First-principles data

formula, system, method, remark, thermodynamic transition level ε(+4/+3) relative to the valence band maximum of amorphous In2O3 [eV], thermodynamic transition level ε(+3/+2) relative to the valence band maximum of amorphous In2O3 [eV]
V_O + NH complex near the a-HfO2/a-In2O3 interface, 2.0 Å into the a-HfO2 from interface 1, HSE06, one site in one model; a metastable level; the passivant doesn't stay bonded at the defect; includes a wider rearrangement of the stack; this method missed its lab check, 1.94, 1.71